First-principles data

Task: estimate the r²SCAN result for hexagonal Zn₄AgSc in P6₃mc, #186 (remark: doubtful).
Answer: mixing energy relative to ScZn₂ and AgZn₂ in the P63/mmc structure -7.328 meV per atom

Task: estimate the HSE result for trigonal Zn₈AgSc₃ in P3m1, #156 (remark: doubtful).
Answer: mixing energy relative to ScZn₂ and AgZn₂ in the P63/mmc structure -28.96 meV per atom